First-principles data

monoclinic IrCo3Si4 [Pm], cell parameters taken from IrPd3Si4 / DFT-PBE / mean distance to the nearest neighbour: 2.414 Å / mean distance from the Co site to its 10 nearest neighbours: 2.680 Å
rhombohedral TiV2RuO6 [R3], (0001) plane strained biaxially by +0.5% / DFT-PBEsol / strain normal to the (0001) plane: -0.616 %
cubic AuGa3 [Pm-3n] / DFT-r2SCAN / volume: 18 Å³/atom
orthorhombic MnFe2Co [Cmmm], (100) plane strained biaxially by +4.5% / DFT-PBEsol / computed band gap: 0.0 eV
orthorhombic NbZrTi2Si4 [Pmmm] / PET-MAD-S 1.6 (machine-learned potential) (remark: without LO-TO splitting) / top optical phonon: 395 cm-1
Hf3S5Se, 2D slab / optB88-vdW / computed smallest direct gap: 1.129 eV
monoclinic Sc4AlGaN6 [C2] / PET-OMAD-S (machine-learned potential) / volume: 10 Å³/atom
monoclinic CdSnO3 [Cm] / DFT-PBE / computed band gap: 0.4 eV; vs lab value: CdSnO3 (perovskite): band gap = 3.0 eV
tetragonal Co4NiAl5 [P4/m] / DFT-PBE / density of states within about 0.2 eV of the Fermi level: 0.551 states/eV per atom / spin polarisation near the Fermi level: 28.77 % / largest spin moment on one atom: 0.274 μB
orthorhombic ordered PdSn0.5Ge0.5 [Pmn2_1], uniaxial strain ε = -3% along [100] / DFT-r2SCAN (remark: doubtful) / energy relative to the unstrained cell: 2.850 meV/atom
cubic Co2RuSi [Fm-3m] / DFT-PBE (remark: without LO-TO splitting) / top optical phonon: 261 cm-1
tetragonal LaFeAl2O6 [I-42m] / CHGNet 0.3.0 (machine-learned potential) (remark: not the ground state) / volume: 10 Å³/atom
orthorhombic MnPtNi2 [Pmmm] / DFT-PBE / energy of formation: -0.1 eV/atom
Pb3HfSn2O9 [P4/mmm], at 10 GPa / HSE06@PBE / computed smallest direct gap: 3.937 eV
AgCd2AlS4 [Pmn21] / GLLB-SC / computed smallest direct gap: 3.015 eV
NiGaZn2 [P4/mmm], +1.5% biaxial strain in the (001) plane / DFT-PBE (remark: doubtful) / mean Fermi velocity: 7.088 10⁵ m/s / energy relative to the unstrained cell: 1.387 meV/atom
GeSi3O8 [Immm] / DFT-PBE / computed smallest direct gap: 3.683 eV
orthorhombic ordered Ga0.5In0.5N [Pmc2_1], Pm ordering, 67% unlike pairs / DFT (LDA) / energy relative to the P3m1 order: -49.33 meV/atom
H2MnO2, 2D slab, under an in-plane biaxial strain of +2% / DFT-HSE06 / net moment: 1.0 μB/atom
orthorhombic ordered Ti0.5Zr0.5O2 [Cmmm], cell parameters taken from HfZrO4 / DFT-PBEsol / lowest optical phonon at the zone centre (negative if imaginary): -290.0 cm⁻¹
TaVSe5 [Pm] / DFT-PBE (remark: doubtful) / hole mass (harmonic mean over directions): 2.346 m_e
monoclinic TaW2CuAl7 [Cm] / DFT-PBEsol (remark: doubtful: the average over energy may be far from the value at the Fermi level itself, and can even change the other way) / density of states within about 0.4 eV of the Fermi level: 0.391 states/eV per atom
Ru2Co3Ni3 [P-4m2], on the lattice of Fe2Co3Ni3 / DFT-PBEsol / mean distance to the nearest neighbour: 2.453 Å / mean distance from the Ru site to its 12 nearest neighbours: 2.463 Å
SnS, 2D slab / revPBE (remark: doubtful) / mean electron mass: 0.90 m_e